Task: estimate the PBEsol result for CdZrO3 (Pnma) (at 5 GPa).
Answer: volume per atom 12.2 Å^3/atom

Q: What does r2SCANh give for Sr3Fe3Si2SbO14 (#150) (120° spin structure)?
A: The net magnetic moment μ is 0.00 μ_B/atom.

Q: What does r2SCAN give for ordered Sn0.75Si0.25O2 (#121)?
A: The theoretical min. direct gap is 2.122 eV.

Q: What does MACE-MPA-0 (machine-learned potential) give for Mn2Co3Zn (#164) (remark: without LO-TO splitting)?
A: The maximum zone-center phonon frequency (no LO-TO splitting) is 253 1/cm.

Task: estimate the PET-OMAD-S (machine-learned potential) result for In4Sn4SbAs3 (#215).
Answer: ΔE_f 0.22 eV atom⁻¹

Q: What does PBEsol+DMFT give for TaVSn2Se8 (P-1)?
A: The max. long-lived d moment (PM state) is 1.813 Bohr magnetons and the highest instantaneous on-site magnetic moment of the d electrons is 2.327 Bohr magnetons.

Task: estimate the LDA result for C10H10Cl2HgN6O2 (#2).
Answer: theoretical E_gap 2.28 eV

Q: What does MACE-MPA-0 (machine-learned potential) give for iron palladium (FePd) (#51)?
A: The incompressibility is 162 GPa.